Simulation summary

## rhombohedral NaBiS2 (sodium bismuth disulfide) (R-3m, No. 166), (0001) biaxial strain, ε = +0.8%
DFT (LDA) results
elastic strain energy: 0.914 meV per atom
average of the two in-plane principal stresses (tension taken as positive): 0.787 GPa

## Cu5AuSn2 (Amm2)
DFT-PBE results
mean atomic volume: 15.9 Å³/atom

## rhombohedral Li4PdCdIn2 (R3m, No. 160)
PET-OMAD-S (machine-learned potential) results
G_Hill: 19.95 GPa
Young's modulus (Voigt–Reuss–Hill average): 53.03 GPa
c11: 94.58 GPa
c12: 36.85 GPa
c13: 24.96 GPa
c33: 102.9 GPa

## trigonal HfSSe (P-3m1, No. 164)
LDA (VWN) results
remark: doubtful: the gap is so narrow that the bands may be crossed or inverted
calculated E_g: 0.07 eV

## orthorhombic CoNiSi2 (Pmn21, No. 31), (100) biaxial strain, ε = -1.5%
SevenNet-l3i5 (machine-learned potential) results
remark: doubtful: it relaxed to a cell whose proportions differ from the given one's by over 8%
mean atomic volume: 11.9 Å³/atom

## tetragonal In8O8STe3 (P4/mmm, No. 123)
MACE-MPA-0 (machine-learned potential) results
mean atomic volume: 17.5 Å³/atom

## orthorhombic Mg14VGa (Amm2, No. 38)
PW91 results
remark: doubtful: it includes the strain energy of another functional's geometry
ΔH_f: 0.04 eV atom⁻¹

## trigonal CrVS2Se2 (P3m1, No. 156)
DFT (LDA) results
electronic density of states near the Fermi level (within about 0.2 eV): 0.491 states/eV per atom
spin polarization ratio near the Fermi energy: -10.83 %
highest spin magnetic moment among all atomic sites: 0.344 Bohr magnetons

## hexagonal WMo3Te8 (P-6m2, No. 187), +2% [1-100] uniaxial strain
rVV10 results
cell length a: 3.648 Å
lattice parameter c: 28.34 Å
calculated density: 7.681 g/cm3
mean nearest-neighbour distance: 2.766 Å
shortest Te–neighbor distance in the first coordination shell: 2.765 Å
distance from tellurium to the furthest atom in its first coordination sphere: 2.784 Å

## Mo2Te3S, ultrathin sheet, isotropic in-plane strain of +2.4%
Stillinger-Weber (force field) results
remark: without LO-TO splitting
ω_max(Γ): 452 cm-1

## cubic RbKMg2F6 (Fm-3m, No. 225)
vdW-DF2 results
remark: without LO-TO splitting
ω_max(Γ): 456 cm-1

## trigonal Sc2Ge2S5 (P-3m1, No. 164)
rev-vdW-DF2 results
calculated density: 3.534 g/cm3
mean nearest-neighbour distance: 2.597 Å
cell length a: 3.760 Å
lattice parameter c: 15.18 Å
d_avg (S site to first-shell neighbours): 2.654 Å

## tetragonal Pb2SnTiO6 (P4/mmm, No. 123)
DFT-PBE results
cell length a: 4.054 Å
lattice parameter c: 8.052 Å
calculated density: 8.496 g/cm3
mean nearest-neighbour distance: 2.156 Å
minimum pair distance r_min around Pb sites: 2.801 Å

## trigonal Re4S5Se3 (P3m1, No. 156)
PBE+D3(BJ) results
electronic density of states near the Fermi level (within about 0.4 eV): 0.756 states/eV per atom

## hexagonal MoSSe (P-6m2, No. 187)
r2SCAN+D3(BJ) results
calculated density: 5.990 g/cm3
mean nearest-neighbour distance: 2.463 Å
cell length a: 3.232 Å
lattice parameter c: 12.68 Å
mean distance between the molybdenum site and the 6 closest atoms: 2.463 Å

## TiHf2S6, ultrathin sheet
RPBE results
calculated E_g: 0.61 eV

## Au2Zn (Fd-3m), on the lattice of Au2Pb
DFT-r2SCAN results
electronic density of states near the Fermi level (within about 0.2 eV): 0.292 states/eV per atom

## Zn4Te3Se (Pm-3m)
PW91 results
electronic density of states near the Fermi level (within about 0.2 eV): 0.468 states/eV per atom

## trigonal In2YAlN4 (P3m1, No. 156)
GW (G0W0 from PBE) results
calculated smallest valence-to-conduction band gap at the same k-point: 1.214 eV

## tetragonal Mg2Al5 (I4/mmm, No. 139), -2.4% [110] uniaxial strain
DFT-PBEsol results
electronic density of states near the Fermi level (within about 0.2 eV): 0.392 states/eV per atom
elastic strain energy: 2.511 meV per atom
uniaxial stress σ (positive in tension): -2.361 GPa

## orthorhombic TaCoAs (Pnma, No. 62)
DFT-PBE results
net magnetic moment μ: 0.00 μB per atom

## Ga4Sb3P (P-43m)
DFT-r2SCAN results
G_Hill: 39.28 GPa
Young's modulus (Voigt–Reuss–Hill average): 97.08 GPa
c11: 99.89 GPa
c12: 41.87 GPa
c44: 48.12 GPa

## trigonal PbSiCSn (P3m1, No. 156)
SevenNet-l3i5 (machine-learned potential) results
remark: without LO-TO splitting
ω_max(Γ): 874 cm-1

## hexagonal TiCo2 (P63/mmc, No. 194)
DFT-PBEsol results
calculated density: 7.790 g/cm3
mean nearest-neighbour distance: 2.431 Å
cell length a: 4.647 Å
lattice parameter c: 7.556 Å
mean distance between the cobalt site and the 6 closest atoms: 2.327 Å